Calculated properties

Si₃N₄, Si primary knock-on atom (PKA), one simulation in a β-Si₃N₄-type supercell of 182 atoms at 0 K, 106 eV transferred to an atom bound to 4 nitrogen atoms, directed roughly 3° off [0001] and 31° off the direction of a bonded atom, along a line passing 0.1 Å from the silicon atom 2.9 Å further on; r2SCAN molecular dynamics (remark: there may be one vacancy fewer); final N_vac(N) 2; final N_vac(Si) 1
a-InGaZnO₄ with 6.9 surface OH sites per nm², band of the Al-O stretch of O bonded to Al, Ga and In (mixed with the Ga-O stretch of O bonded to Al, Ga and In; the higher in wavenumber of 2 such; one mode per cell) at the reacting site after the step O-H* + O-AlMe2* → (O)2AlMe* + CH4 (earlier: AlMe3 monomer binds at O-H and loses Me as CH4), A_cell = 1.2 nm²; PBEsol (remark: not checked against measurements; one small patch, and a learned potential made the glass; another conformer than in r2SCAN+rVV10; the product may have lower forms); surface-normal component of the infrared intensity per cell 44 km/mol
freestanding Hf₀.₅Zr₀.₅O₂ membrane with (100) faces and 6 cation layers, derived from the antipolar orthorhombic Pbca polymorph, indexed using lattice parameters 10.0, 5.2 and 5.1 Å, Hf planes alternating with Zr planes, 1 additional peroxidic O per 27 Å² on each of the two surfaces; r2SCAN+rVV10 (remark: not checked against measurements); mean cation–anion bond length in cation layer 1 (numbered from the surface, average of the two faces) 2.121 angstrom; mean cation–anion bond length in cation layer 2 (numbered from the surface, average of the two faces) 2.114 angstrom; mean cation–anion bond length in cation layer 3 (numbered from the surface, average of the two faces) 2.141 angstrom
CaMgSi₂O₆ with an amorphous structure, reaction Ca-O + NH3 → Ca-NH2 + H-O of one molecule with one Ca-O bond, a single representative Ca–O bond, 2.36 Å, whose attacked Ca has 6 O nearest neighbours and whose leaving O has 1 Si, 1 Mg and 1 Ca at angles of 104° and 129° to it; r2SCAN on r2SCAN+rVV10 geometries (remark: not checked against measurements; a learned potential made the glass; other bonds change too; the search is unsure in glasses with a metal); pre-reactive complex energy relative to the separated reactants (free molecule and empty glass) -0.20 eV
TaF₄(ads) on TaSi₂(101̄2) with Si termination and a precoverage of 15.7 Si/nm², lateral cell area: 1.53 nm²; rev-vdW-DF2 (remark: the surface itself rearranges; the layer rearranges into a lower form than its reference; the layer is metastable); q_ads (Bader) 0.06 e; adsorption-induced work function change 0.35 eV; top harmonic vibrational frequency of the adsorbed species 643 cm^-1
indium gallium oxide (amorphous, 3 In per 1 Ga), In atom (bonded to 5 O; 3.00 Å from the defect) at interstitial H (charge -1; as a hydroxyl; nearest metals Ga at 2.3 Å, Ga at 2.4 Å, In at 2.8 Å, In at 3.0 Å and In at 3.1 Å); r2SCAN (remark: not checked against measurements; a learned potential made the glass; it may ionize in a larger cell; metals trap two of the electrons, and in HSE06 such forms are almost never as stable as charge +1; without the cell's charged background, about 0.2 eV higher per unit of positive charge; with the core hole its sign may differ); In 1s BE shift (initial state only) vs. mean In BE of the defect-free film 0.00 eV; initial-state In 1s core-level binding energy shift relative to the same atom in the defect-free structure 0.03 eV
gas-phase dissociation Y(NH2)(OiPr)2 → Y(NH2)(OiPr) + OiPr; r2SCAN-D4//ωB97X-D3(BJ) (remark: not checked against measurements); energy required to break the bond at T = 0 K 4.67 eV
elementary step Si₂H₆(ads) + F(ads) → SiH₃SiH₂(ads) + HF(ads) on tetragonal MoSi₂(112) (Si termination) precovered with 14.5 F nm⁻², lateral cell area: 1.24 nm²; r2SCAN+rVV10//rev-vdW-DF2 (remark: not checked against measurements; the surface itself rearranges; the layer rearranges into a lower form than its reference; an adsorbed state may be short-lived; the layer rearranges into a higher form than its reference, and a lower one may exist; the layer has a lower arrangement that the search missed; may include a further rebuilding of the surface); ΔE of reaction with adsorbates at infinite separation 1.55 eV
monoclinic ZrO₂, Nb dopant on a Zr site, net magnetization 0 μB (q = +1), 1 μB (q = 0); r2SCAN (remark: the host also self-traps holes; such barriers missed their lab check, and real ones can be far lower); classical thermal barrier for hole capture from the 1D configuration-coordinate model, starting charge state 0 1.94 eV; ΔE_b for h⁺ capture (Marcus), initial charge state 0 1.93 eV
gaseous OsI2, name: osmium diiodide; G0W0@ωB97X-D3(BJ)//ωB97X-D3(BJ) (remark: not checked against measurements); ionisation energy of occupied level 1, counted from the highest, degenerate levels grouped 8.7 eV; ionisation energy of occupied level 2, counted from the highest, degenerate levels grouped 9.2 eV; ionisation energy of occupied level 3, counted from the highest, degenerate levels grouped 9.9 eV; ionisation energy of occupied level 4, counted from the highest, degenerate levels grouped 10.5 eV; ionisation energy of occupied level 5, counted from the highest, degenerate levels grouped 10.7 eV; ionisation energy of occupied level 6, counted from the highest, degenerate levels grouped 10.7 eV
HfO₂(1̄11) (monoclinic phase, bare surface), etch step Cl2(g) → Cl (on 1 Hf and 1 O) + Cl (on 1 Hf), with the surface's Hf-O parted (Cl2 breaking its Cl-Cl bond), A = 1.31 nm² per surface cell; HSE06-D3(BJ)//r2SCAN+rVV10 (remark: not checked against measurements; a higher saddle may lie on the way; the saddle covers only a later part of the step; the saddle covers only part of the step); energy barrier for the back reaction 0.46 eV
Ni(CH2CHCH2)Cp adsorbed on Si-terminated NiSi2(111) precovered with 15.6 Ni per nm², lateral cell area: 1.15 nm²; RPBE//rev-vdW-DF2 (remark: the same calculation in rev-vdW-DF2 missed its lab check on clean surfaces); E_form referenced to the isolated gas-phase Ni(allyl)Cp molecule -0.34 eV
amorphous oxide with a metal composition of In:Ga:Zn = 2:3:1, O atom (bonded to 2 In and 1 Ga; to 2 In, 1 Ga and 1 Zn without the defect; 1.78 Å from the defect) at interstitial H (charge -1; as a hydroxyl; nearest metals Zn at 2.4 Å, Ga at 2.6 Å, In at 2.7 Å, In at 2.8 Å and Ga at 3.0 Å); LAK on r2SCAN geometries (remark: such values missed their lab check; a learned potential made the glass; it may ionize in a larger cell; metals trap two of the electrons, and in HSE06 such forms are almost never as stable as charge +1); NQCC C_Q for ¹⁷O 3.59 MHz
gaseous Mo(NtBu)(NMe2)2, name: (tert-butylimido)bis(dimethylamido)molybdenum; G0W0@ωB97X-D3(BJ)//ωB97X-D3(BJ) (remark: not checked against measurements; a ground state's spin is unsure); ionisation energy of occupied level 1, counted from the highest, degenerate levels grouped 5.7 eV; ionisation energy of occupied level 2, counted from the highest, degenerate levels grouped 8.1 eV; ionisation energy of occupied level 3, counted from the highest, degenerate levels grouped 8.9 eV; ionisation energy of occupied level 4, counted from the highest, degenerate levels grouped 9.1 eV; ionisation energy of occupied level 5, counted from the highest, degenerate levels grouped 9.5 eV; ionisation energy of occupied level 6, counted from the highest, degenerate levels grouped 11.4 eV
reaction AlH3(N(CH3)3)* → AlH2(N(CH3)3)* + H* on Al-terminated Al3Ti(110) precovered with 17.9 Ti per nm², lateral cell area: 1.4 nm²; RPBE//rev-vdW-DF2 (remark: the surface itself rearranges; the program warned about an electronic state; the top lies below the separated reactants or products); energy of the activated complex relative to the reactant in the gas phase -3.27 eV; transition-state destabilisation relative to the clean surface, both energies referenced to the gas (positive = less stable) -2.80 eV
reaction Al(acac)(CH3)* → Al(CH3)* + acac* on Al/Cu-terminated θ-CuAl2(101), acac: acetylacetonate; rev-vdW-DF2 (remark: this method puts whole depositions too far uphill); ΔE of reaction with adsorbates at infinite separation 0.80 eV
antipolar orthorhombic (Pbca) ZrO2 with Nd on 6.25% of the cation sites and compensating vacancies on 1.56% of the O sites, clamped to the polar phase's (111) plane at 0% biaxial strain, in its own lowest orientation, one quasi-random Zr30Nd2O63 cell; r2SCAN (remark: not checked against measurements); energy relative to the polar orthorhombic Pca2_1 film -3.7 meV per formula unit
sixth intermediate in the aqueous cleavage of the Si-O bond of Si(NH2)2(OH)-OSiH3 (a cluster model of silicon oxynitride) by H3PO4 with H3O⁺, 3 further explicit waters, etchant at 1 mol/L, its parts already together, associative path; at this point: adduct; B3LYP-D4/C-PCM; Si–O distance to the leaving group 1.737 angstrom
WSi₂ [I4/mmm, no. 139], bound N–vacancy pair, with the vacancy on the W site,, N coordination: 4 Si, incl. E_f(V_W) vs. elemental W, N source: NH₃, H₂ released; r2SCAN (remark: not checked against measurements; vacancy energies converge slowly with the cell's size in this crystal); energy of solution ΔE_sol (ZPE not included) 4.76 eV; E_sol (with ZPE) 4.35 eV
the reaction Ni(PF3)4* → Ni(PF3)3* + PF3* on Ni/Si-terminated NiSi(010) (axes b < a < c); rev-vdW-DF2 (remark: this method missed its lab check; the surface itself rearranges; only an estimate, as no saddle converged); activation energy from the adsorbed reactant 1.40 eV; energy of the activated complex relative to the reactant in the gas phase 0.94 eV
Cl* + NH₃* → HCl* + NH₂* on Al-terminated NiAl(100); rev-vdW-DF2 (remark: this method missed its lab check; a lower minimum lies just before the saddle; a reactant or product has no intact minimum); activation energy relative to the separately adsorbed reactants 1.75 eV
formation of [Pt(CH₃N₅)(OH)₄(H₂O)] and H₂O from [Pt(OH)₄(H₂O)₂] and CH₃N₅ in aqueous solution, ligand, in any protonation state: 5-aminotetrazolate; ωB97M-V/C-PCM//B3LYP-D4 with no outer waters (remark: not checked against measurements, and ωB97M-V/SMD's mean absolute error on binding constants is 9.3 log units); log10(K_eq) at T = 25 °C 9.6
CoCl₂(101̄4) with a single extra CoCl₂ formula unit, ligand transfer Cl* + Hacac → acac* + HCl, which hands acac to the added Co atom (originally bonded to 4 Cl), A = 1.49 nm² per surface cell; transition-state theory on r2SCAN+rVV10 (remark: this method missed its lab check on barriers; a higher saddle may lie on the way); log10(k/s⁻¹) from the adsorbed state at 150 °C 5.5; log10(k/s⁻¹) from the adsorbed state at 250 °C 6.8; log10(k/s⁻¹) from the adsorbed state at 350 °C 7.7
Al₂O₃ on a 4H-SiC(0001) substrate, O atom (bonded to 1 C at 1.44 Å and 1 Al at 1.74 Å with an angle of 139°; 2.5 Å from the defect's centre; 0.5 Å into the amorphous Al2O3 from the interface at the C face (000-1) of 4H-SiC) at an O vacancy (charge -2; 1.8 Å into the amorphous Al2O3 from the interface at the C face (000-1) of 4H-SiC) in a stack; HSE06 (remark: one small model of the interface); oxygen partial atomic charge (IAO scheme, ground state) -0.65 e